compound; space group; method; volume [Å³/atom]
Ir2N; P63/mmc; PBE; 12.1
AuScO2; P4/mmm, #123; rVV10; 14.8